Simulation summary

Calculations on Pb2VO4 (P42/mbc) with DFT-r2SCAN yield a net magnetic moment μ of 0.14 μ_B/atom.

Measurements on NiMnSb (C1_b half-Heusler, F-43m) at ambient pressure find a saturation moment per atom of 1.33 μB. Calculations on C1b NiMnSb (under an applied pressure of 20 GPa) with DFT-PBEsol yield a net magnetic moment μ of 1.31 μ_B/atom.

With DFT-PBEsol, we obtain for MnFePt₆ (Fm3̄m, no. 225) a net magnetic moment μ of 1.08 μ_B/atom.

Calculations on V₂RuFe (P4/mmm, no. 123) with DFT-PBEsol yield a net magnetic moment μ of 0.31 μ_B/atom.

Calculations on SrCo₂O₃ (Cmmm, no. 65) (FM spin arrangement) with DFT-PBEsol yield a net magnetic moment μ of 0.57 μ_B/atom.

With WC, we obtain for Ba2RuNbO6 (P4/mmm) (+3% uniaxial strain along [110]) a net magnetic moment μ of 0.10 μ_B/atom.

Calculations on CsKMoF₆ (F4̄3m, no. 216) with DFT-PBE yield a net magnetic moment μ of 0.22 μ_B/atom.

Calculations on NiCr2Se4 (Fd-3m) with DFT-PBE (remark: doubtful) yield a net magnetic moment μ of 0.63 μ_B/atom.

Calculations on Li₃Co₃RuO₈ (R3̄m, no. 166) with DFT-r2SCAN yield a net magnetic moment μ of 0.13 μ_B/atom.

With DFT-PBE, we obtain for Sr2RuNbO6 (I4/m) (+0.8% biaxial strain in the (001) plane) a net magnetic moment μ of 0.10 μ_B/atom.

With DFT-PBE, we obtain for Mn4ZnO8 (C2/m) (+2.4% biaxial strain in the (001) plane, other dimensions held) a net magnetic moment μ of 0.15 μ_B/atom.

Experimentally, MnSb (P63/mmc) has a saturation moment per atom of 1.75 μB (0 K). With MS2, we obtain for hexagonal manganese antimonide (FM spin arrangement) a net magnetic moment μ of 1.69 μ_B/atom.